compound	symmetry	case	method	remark	result
InGaZnO4	P2/m	Li(Zn)–F(O) center, ordered-cation model, ground-state structure for each q	HSE06	the supercell may bias an open shell's anisotropy; not checked against measurements	formation enthalpy change ΔH_f of the defect (q = +2, E_F = E_VBM) at -1.5% hydrostatic volumetric strain 98 meV; formation enthalpy change ΔH_f of the defect (q = +2, E_F = E_VBM) at +1.5% hydrostatic volumetric strain -105 meV; change in defect formation energy at -2% biaxial strain in the (001) plane for charge state +2, with the Fermi level at the VBM -106 meV; ΔE^f (q = +2, E_F = E_v, σ ∥ [100], ε = -1%) 2 meV; ΔE^f (q = +2, E_F = E_v, σ ∥ [100], ε = +1%) -5 meV
4H-SiC	-	C(i)–B(Si) center, 4H polytype, charge 0, Cs symmetry, atom: the defect's C, with 1 B and 2 C as neighbours	r2SCAN	-	on-site IFC along the stiffest principal axis (rest of the lattice fixed) 52.3 eV/Å²; on-site IFC (intermediate axis, other atoms fixed) 29.5 eV/Å²; smallest eigenvalue of the on-site force-constant matrix with all other atoms held fixed 6.03 eV/Å²
loss of F⁻ from MoF2Cl3 on gas-phase electron attachment to leave neutral MoFCl3	-	-	r²SCAN-D4//ωB97X-D3(BJ)	not checked against measurements	thermochemical reaction threshold ΔE(0 K) 0.53 eV
reaction Ti(N(CH3)2)2(HCl)(NH2)* → Ti(N(CH3)2)2(NH2)* + HCl* on N/Ti-terminated TiN(100)	-	-	harmonic transition-state theory on optB88-vdW//rev-vdW-DF2	the same calculation in rev-vdW-DF2 missed its lab check on barriers; only an estimate, as no saddle converged; a reactant or product has no intact minimum; further bonds break past the saddle	log10 of the forward rate coefficient in s⁻¹ at 200 °C 11.2; log10 of the forward rate coefficient in s⁻¹ at 300 °C 11.7; log10 of the forward rate coefficient in s⁻¹ at 400 °C 12.0